DFT-r2SCAN gives ZrV2O4 (Imma) (remark: without LO-TO splitting) a highest-frequency Γ mode without LO–TO splitting of 668 cm^-1.
MEAM (force field) gives V8Pd (No. 139) (pressurized to 4.5 GPa) (remark: without LO-TO splitting) a highest-frequency Γ mode without LO–TO splitting of 273 cm^-1.
PET-OMat-S (machine-learned potential) predicts that Ta3Ru (No. 71) (remark: without LO-TO splitting) has a highest-frequency Γ mode without LO–TO splitting of 209 cm^-1.
DFT-HSE06 gives CrSbF6 (No. 148) (+3% [1-100]/[0001] shear strain) (remark: without LO-TO splitting) a highest-frequency Γ mode without LO–TO splitting of 596 cm^-1.